Computed values

With PBE, we obtain for the Cu2CdTiS4 (100) surface (space group I-42m, No. 121) (10.9 Å thick) an ionization energy of 6.28 eV.